Task: estimate the PBEsol result for ordered TiFeRhIn0.5Al0.5 [P-4m2, No. 115].
Answer: ΔH_f -0.59 eV per atom

Q: What does PET-OMAD-S (machine-learned potential) give for LiHSe [Cc]?
A: The volume is 17.4 Å³/atom.